Computed values

Compound, Space group, Theory, Result
hexagonal potassium tetrafluoroferrate(III), "P-6m2, No. 187", r²SCAN, r2SCAN saturation magnetization μ_0M_s 0.00 T
trigonal K2AuCrF6, "P-3m1, No. 164", r²SCAN, r2SCAN saturation magnetization μ_0M_s 0.20 T
trigonal BaMgMnBi2, "P-3m1, No. 164", r²SCAN, r2SCAN saturation magnetization μ_0M_s 0.00 T
MnP-type iron arsenide, -, r²SCAN, r2SCAN saturation magnetization μ_0M_s 0.00 T
Sr2MnI2F4, I4/mmm, r²SCAN, r2SCAN saturation magnetization μ_0M_s 0.00 T
hexagonal ordered MnSb0.25As0.75, "P-6m2, No. 187", r²SCAN, r2SCAN saturation magnetization μ_0M_s 1.17 T; self-consistent anisotropy field B_a at the r2SCAN level -1.4 T; theoretical limit of the maximum energy product (self-consistent r2SCAN) 0 kJ/m³; magnetic hardness parameter κ (self-consistent r2SCAN) 0.00
TlMnCl3, P4/mbm, r²SCAN, r2SCAN saturation magnetization μ_0M_s 0.00 T
MAB phase manganese aluminum boride, -, r²SCAN, r2SCAN saturation magnetization μ_0M_s 0.00 T
rhombohedral MnZrTe3, "R-3, No. 148", r²SCAN, r2SCAN saturation magnetization μ_0M_s 0.00 T
cubic potassium hexachloromanganate(IV), "Fm-3m, No. 225", r²SCAN, r2SCAN saturation magnetization μ_0M_s 0.00 T
CoAs, Pnma, r²SCAN, r2SCAN saturation magnetization μ_0M_s 0.15 T
rhombohedral KOsO3, "R-3m, No. 166", r²SCAN, r2SCAN saturation magnetization μ_0M_s 0.00 T
B2 HfCo, Pm-3m, r²SCAN, r2SCAN saturation magnetization μ_0M_s 0.35 T
CrWF6, I4/m, r²SCAN, r2SCAN saturation magnetization μ_0M_s 0.00 T
Rb2MnCl6, Fm-3m, r²SCAN, r2SCAN saturation magnetization μ_0M_s 0.00 T
Na2TcI6, R-3, r²SCAN, r2SCAN saturation magnetization μ_0M_s 0.00 T
tetragonal Rb2MnBr4, "P4/mmm, No. 123", r²SCAN, r2SCAN saturation magnetization μ_0M_s 0.00 T
cubic Tl3CrF6, "Fm-3m, No. 225", r²SCAN, r2SCAN saturation magnetization μ_0M_s 0.00 T
triclinic FePtF5, "P-1, No. 2", r²SCAN, r2SCAN saturation magnetization μ_0M_s 0.00 T
cubic Cs2KCrCl6, "Fm-3m, No. 225", r²SCAN, r2SCAN saturation magnetization μ_0M_s 0.00 T
orthorhombic TaCoP, "Pnma, No. 62", r²SCAN, r2SCAN saturation magnetization μ_0M_s 0.23 T; theoretical limit of the maximum energy product (self-consistent r2SCAN) 11 kJ/m³
orthorhombic FeBrF2, "Immm, No. 71", r²SCAN, r2SCAN saturation magnetization μ_0M_s 0.00 T
tetragonal TlFeF4, "P4/mbm, No. 127", r²SCAN, r2SCAN saturation magnetization μ_0M_s 0.00 T
FeCrF6, R-3, r²SCAN, r2SCAN saturation magnetization μ_0M_s 0.24 T
orthorhombic Ir2MnAl, "Cmcm, No. 63", r²SCAN, r2SCAN saturation magnetization μ_0M_s 0.00 T